Compound	Theory	Work of separation [J m⁻²]	Closest atomic contact across the interface [angstrom]	Interfacial dipole shift [eV]
rhombohedral InSe(0001)/GaAs(111)B interface	r2SCAN+rVV10	0.350	2.54	-0.593